r²SCAN+rVV10 shifted to the HSE06 gap gives C12H24AgI3S6 in C2/m, monoclinic a refractive index (589 nm, 3° from c) of 1.84, a refractive index at 589 nm for light polarized along b of 1.89 and a refractive index n for 589 nm light polarised nearly normal to the b–c plane of 2.47.
r²SCAN+U+rVV10 shifted to the HSE06 gap gives C12H24Ca2N6NiO24 in P-1 a refractive index at 589 nm for light polarized at 44° to b of 1.52, a principal refractive index at 589 nm (39° from a) of 1.74 and a refractive index (589 nm, 18° from c) of 1.78.